Computed values

## ZrTaAlC (P-3m1)
DFT (PBE) results
lattice constant a: 3.203 Å
lattice constant c: 14.26 Å
density: 8.161 g/cm³
mean distance to the nearest neighbour: 2.399 Å

## tetragonal ZrO2, (110) plane strained biaxially by +2%
DFT (PBEsol) results
lattice constant a: 3.608 Å
lattice constant c: 5.280 Å
density: 5.957 g/cm³
mean distance to the nearest neighbour: 2.074 Å
shortest distance from Zr to its first shell of neighbours: 2.074 Å
longest distance from Zr to its first shell of neighbours: 2.074 Å
experiment: unstrained ZrO2 (tetragonal, P42/nmc): a = 5.11 Å (face-centred fluorite-type cell), density = 6.1 g/cm³

## hexagonal Rb2Te (P63/mmc, No. 194), pressurized to 4.5 GPa
DFT-LDA results
lattice constant a: 5.646 Å
lattice constant c: 6.996 Å
density: 5.134 g/cm³
mean distance to the nearest neighbour: 3.339 Å
shortest distance from Te to its first shell of neighbours: 3.260 Å
longest distance from Te to its first shell of neighbours: 3.699 Å
experiment: Rb2Te (phase not stated) at ambient pressure: density = 3.62 g/cm³ (pycnometric)

## orthorhombic AsTaO4 (Cmmm, No. 65), initial space group Cmmm
DFT (PBE) results
lattice constant a: 6.798 Å
lattice constant b: 7.001 Å
lattice constant c: 3.134 Å
density: 7.121 g/cm³
mean distance to the nearest neighbour: 2.020 Å
shortest distance from Ta to another atom: 1.979 Å

## monoclinic VLi5O5 (C2/c, No. 15)
PBE+U results
lattice constant a: 5.577 Å
lattice constant b: 9.018 Å
lattice constant c: 8.813 Å
β of the conventional cell: 104.4 °

## Ti2GaAl (Cmmm), -0.75% biaxial strain in the (100) plane
DFT (PBEsol) results
lattice constant a: 5.598 Å
lattice constant b: 7.895 Å
lattice constant c: 2.778 Å
density: 5.205 g/cm³
mean distance to the nearest neighbour: 2.778 Å
shortest distance from Ga to its first shell of neighbours: 2.778 Å

## tetragonal MoW3O12 (P4mm, No. 99), (001) plane strained biaxially by -1%
DFT (PBEsol) results
lattice constant a: 5.267 Å
lattice constant c: 7.954 Å
density: 6.317 g/cm³
mean distance to the nearest neighbour: 1.816 Å
shortest distance from W to its first shell of neighbours: 1.747 Å
longest distance from W to its first shell of neighbours: 1.891 Å

## MoWS4, sheet, +1.5% uniaxial strain in its plane, at right angles to a shortest lattice vector
DFT (PBE) results
lattice constant a: 3.175 Å
lattice constant b: 5.601 Å
mean distance to the nearest neighbour: 2.416 Å
height between the outermost atoms: 3.123 Å
shortest distance from S to its first shell of neighbours: 2.415 Å
longest distance from S to its first shell of neighbours: 2.436 Å

## monoclinic AlGa5N2P4 (Cm, No. 8), uniaxially strained by -3% along [010]
DFT (PBEsol) results
lattice constant a: 13.62 Å
lattice constant b: 3.511 Å
lattice constant c: 8.626 Å
density: 4.408 g/cm³
mean distance to the nearest neighbour: 2.120 Å
shortest distance from N to its first shell of neighbours: 1.972 Å

## trigonal MoWN2 (P-3m1, No. 164)
DFT (PBE) results
lattice constant a: 2.856 Å
lattice constant c: 5.740 Å
density: 12.61 g/cm³
mean distance to the nearest neighbour: 2.184 Å

## rhombohedral RuZrN2 (R-3m, No. 166)
DFT (PBE) results
lattice constant a: 3.318 Å
lattice constant c: 13.46 Å
density: 8.553 g/cm³
mean distance to the nearest neighbour: 2.199 Å
shortest distance from N to its first shell of neighbours: 2.178 Å
longest distance from N to its first shell of neighbours: 2.265 Å

## trigonal Al2GaN3 (P3m1, No. 156), ordered P3m1 structure with 17% unlike-atom pairs
DFT (PBEsol) results
lattice constant a: 3.136 Å
lattice constant c: 15.17 Å
density: 4.259 g/cm³
mean distance to the nearest neighbour: 1.906 Å